DFT results

formula & case & theory & remark & vacuum level shift on adsorption [eV] \\
\hline
C$_{2}$H$_{2}$ on a Si(100)-(2×1) slab whose dimer atoms each carry one Cl & intact molecule, surface coverage 0.85 nm^-2 & r2SCAN+rVV10 & at best metastable, as a reacted form is lower in r2SCAN+rVV10 & 0.01 \\